DFT results

Sb3AsS6 (P-1) was studied in HSE06 hybrid DFT, where its calculated minimum direct band gap equals 2.47 eV.